{"formula": "cubic BaCl2", "sg": "Fm-3m", "xc": "GW (G₀W₀@PBE)", "computed minimum direct energy gap [eV]": 7.895}